[LAK on r2SCAN geometries] amorphous InGaZnO4, H atom (of a hydroxyl; nearest O at 0.974 and 2.27 Å; its O has In at 2.23 Å (which has 5 O), In at 2.28 Å (6 O), In at 2.52 Å (6 O)) at interstitial H (charge +1; as a hydroxyl; nearest metals In at 2.4 Å, In at 2.6 Å, Ga at 2.9 Å, In at 3.0 Å and Ga at 3.1 Å) (remark: such values missed their lab check, which had only other elements; a learned potential made the glass): quadrupole coupling C_Q of ²H = 0.276 MHz, field-gradient asymmetry η = 0.08
[LAK on r2SCAN geometries] amorphous In-Ga-Zn oxide (In:Ga:Zn = 2:1:1), H atom (neighbours Ga at 1.61 Å (which has 3 O), Zn at 1.85 Å (3 O); nearest O at 2.78 and 2.86 Å) at an O vacancy holding one H (charge +1; as H on metal; the missing O was bonded to 1 Ga and 2 Zn; nearest metals Ga at 1.9 Å, Zn at 2.0 Å, Zn at 2.8 Å, Zn at 3.0 Å and Zn at 3.3 Å) (remark: such values missed their lab check, which had only other elements; a learned potential made the glass): quadrupole coupling C_Q of ²H = 0.076 MHz, field-gradient asymmetry η = 0.23
[r2SCAN] a-In–Ga–Zn–O with cation ratio In:Ga:Zn = 1:1:2, H atom (neighbours Zn at 1.66 Å (which has 4 O), Zn at 1.68 Å (4 O); nearest O at 2.49 and 2.65 Å) at interstitial H (charge -1; as H on metal; nearest metals Zn at 1.7 Å, Zn at 1.7 Å, Ga at 2.5 Å, Zn at 3.0 Å and Ga at 3.2 Å) (remark: such values missed their lab check, which had only other elements; a learned potential made the glass; usually not the lowest form at this charge): quadrupole coupling C_Q of ²H = 0.064 MHz, field-gradient asymmetry η = 0.26
[HSE06 on r2SCAN geometries] amorphous In-Ga-Zn oxide (In:Ga:Zn = 1:3:2), H atom (neighbours Zn at 1.58 Å (which has 3 O), Ga at 1.98 Å (4 O); nearest O at 2.44 and 2.53 Å) at an O vacancy holding one H (charge -1; as H on metal; the missing O was bonded to 2 Ga and 1 Zn; nearest metals Zn at 1.9 Å, Ga at 2.0 Å, Ga at 2.7 Å, Ga at 3.2 Å and In at 3.4 Å) (remark: such values missed their lab check, which had only other elements; a learned potential made the glass; metals trap two of the electrons, and in HSE06 such forms are almost never as stable as charge +1): quadrupole coupling C_Q of ²H = 0.064 MHz, field-gradient asymmetry η = 0.31
[LAK on r2SCAN geometries] amorphous In-Ga oxide (In:Ga = 1:5), H atom (neighbours Ga at 1.61 Å (which has 4 O), Ga at 2.03 Å (5 O); nearest O at 2.56 and 2.56 Å) at an O vacancy holding one H (charge -1; as H on metal; the missing O was bonded to 3 Ga; nearest metals Ga at 1.9 Å, Ga at 2.0 Å, Ga at 2.6 Å, Ga at 3.2 Å and Ga at 3.4 Å) (remark: such values missed their lab check, which had only other elements; a learned potential made the glass; metals trap two of the electrons, and in HSE06 such forms are almost never as stable as charge +1): quadrupole coupling C_Q of ²H = 0.084 MHz, field-gradient asymmetry η = 0.08
[r2SCAN] amorphous In-Ga-Zn oxide (In:Ga:Zn = 10:1:1), H atom (of a hydroxyl; nearest O at 0.970 and 1.91 Å; its O has In at 2.08 Å (which has 5 O), In at 2.13 Å (6 O)) at interstitial H (charge +1; as a hydroxyl; nearest metals In at 2.5 Å, In at 2.7 Å, Ga at 2.7 Å, In at 2.8 Å and In at 2.9 Å) (remark: such values missed their lab check, which had only other elements; a learned potential made the glass; includes a lasting rearrangement of the glass): quadrupole coupling C_Q of ²H = 0.280 MHz, field-gradient asymmetry η = 0.01
[LAK on r2SCAN geometries] a-In–Ga–Zn–O with cation ratio In:Ga:Zn = 5:1:3, H atom (of a hydroxyl; nearest O at 1.003 and 1.64 Å; its O has In at 2.16 Å (which has 6 O), In at 2.17 Å (6 O), In at 2.38 Å (5 O)) at interstitial H (charge +1; as a hydroxyl; nearest metals Zn at 2.4 Å, In at 2.7 Å, In at 2.9 Å, In at 2.9 Å and In at 2.9 Å) (remark: such values missed their lab check, which had only other elements; a learned potential made the glass; includes a lasting rearrangement of the glass): quadrupole coupling C_Q of ²H = 0.183 MHz, field-gradient asymmetry η = 0.03
[HSE06 on r2SCAN geometries] amorphous In-Ga oxide (In:Ga = 3:1), H atom (neighbours In at 1.82 Å (which has 5 O), In at 1.91 Å (6 O); nearest O at 2.29 and 2.37 Å) at interstitial H (charge -1; as H on metal; nearest metals In at 1.8 Å, In at 1.9 Å, Ga at 2.8 Å, Ga at 3.0 Å and Ga at 3.7 Å) (remark: such values missed their lab check, which had only other elements; a learned potential made the glass; usually not the lowest form at this charge): quadrupole coupling C_Q of ²H = 0.060 MHz, field-gradient asymmetry η = 0.37
[HSE06 on r2SCAN geometries] a-In₂O₃, H atom (neighbours In at 1.84 Å (which has 5 O), In at 1.99 Å (4 O); nearest O at 2.50 and 2.59 Å) at interstitial H (charge -1; as H on metal; nearest metals In at 1.8 Å, In at 2.0 Å, In at 2.8 Å, In at 3.2 Å and In at 3.3 Å) (remark: such values missed their lab check, which had only other elements; a learned potential made the glass; usually not the lowest form at this charge): quadrupole coupling C_Q of ²H = 0.045 MHz, field-gradient asymmetry η = 0.68
[r2SCAN] amorphous In-Ga-Zn oxide (In:Ga:Zn = 3:1:2), H atom (neighbours Zn at 1.77 Å (which has 4 O), In at 1.88 Å (5 O); nearest O at 2.40 and 2.66 Å) at interstitial H (charge -1; as H on metal; nearest metals Zn at 1.8 Å, In at 1.9 Å, Zn at 2.5 Å, In at 2.7 Å and Ga at 3.3 Å) (remark: such values missed their lab check, which had only other elements; a learned potential made the glass; usually not the lowest form at this charge; includes a lasting rearrangement of the glass): quadrupole coupling C_Q of ²H = 0.057 MHz, field-gradient asymmetry η = 0.27
[LAK on r2SCAN geometries] a-In–Ga–Zn–O with cation ratio In:Ga:Zn = 4:2:3, H atom (neighbours In at 1.84 Å (which has 5 O), Ga at 1.87 Å (4 O); nearest O at 2.43 and 2.47 Å; H at 2.16 Å) at an O vacancy holding two H (charge 0; as two H on metals; the missing O was bonded to 3 In and 1 Zn; nearest metals Zn at 2.1 Å, In at 2.2 Å, In at 2.3 Å, In at 2.5 Å and Zn at 3.1 Å) (remark: such values missed their lab check, which had only other elements; a learned potential made the glass; the sign means little, as η is near 1): quadrupole coupling C_Q of ²H = 0.035 MHz, field-gradient asymmetry η = 0.88
[HSE06 on r2SCAN geometries] amorphous In-Ga-Zn oxide (In:Ga:Zn = 3:1:1), H atom (of a hydroxyl; nearest O at 0.975 and 2.18 Å; its O has In at 2.13 Å (which has 6 O), In at 2.18 Å (6 O), In at 2.25 Å (6 O)) at interstitial H (charge +1; as a hydroxyl; nearest metals In at 2.4 Å, In at 2.5 Å, In at 2.6 Å, Ga at 3.1 Å and In at 3.1 Å) (remark: such values missed their lab check, which had only other elements; a learned potential made the glass): quadrupole coupling C_Q of ²H = 0.270 MHz, field-gradient asymmetry η = 0.01